Computed values

HSE06 gives BaSrZnMoO<sub>6</sub> (F-43m) a theoretical direct gap E<sub>g</sub>,dir of 3.789 eV.
HSE06 predicts that ordered BaS<sub>0.5</sub>Se<sub>0.5</sub> (R-3m) has a theoretical direct gap E<sub>g</sub>,dir of 3.039 eV.